[optB88-vdW//rev-vdW-DF2] CH3CH(CH3)OH* → CH3CH(CH3)O* + H* step on an Ir(111) slab with 2.5 Me-amd per nm² already adsorbed, 1.61 nm² cell, Me-amd: N,N'-dimethylacetamidinate (remark: the same calculation in rev-vdW-DF2 missed its lab check on clean surfaces' barriers): reaction barrier measured from the adsorbed reactant = 0.75 eV
[r²SCAN+rVV10//rev-vdW-DF2] reaction Ru(CH2CHCHCH2)(PhEt)* → Ru(PhEt)* + CH2CHCHCH2* on Ru(0001), PhEt: ethylbenzene (remark: the same calculation in rev-vdW-DF2 missed its lab check; a bond is so stretched that an adsorbate may be little more than its pieces; DFT didn't follow the whole path): reaction barrier measured from the adsorbed reactant = 0.56 eV
[RPBE//rev-vdW-DF2] decomposition of adsorbed SiOC(CF3)(CHC(CF3)(O)) to adsorbed hexafluoroacetylacetonate and an adsorbed silicon atom on Rh(100), hfac: hexafluoroacetylacetonate (remark: the barrier may be too low, as DFT didn't follow the whole path): reaction barrier measured from the adsorbed reactant = 0.71 eV
[optB88-vdW//rev-vdW-DF2] dissociation of adsorbed Mo(CH2CHCHCH2)3 into adsorbed Mo(CH2CHCHCH2)2(CH2CHCCH2) and H on H-precovered Mo(110) (11.4 H atoms per nm²), 1.75 nm² cell (remark: the same calculation in rev-vdW-DF2 missed its lab check on clean surfaces' barriers): reaction barrier measured from the adsorbed reactant = 0.61 eV, ETS relative to the gas-phase reactant = -2.10 eV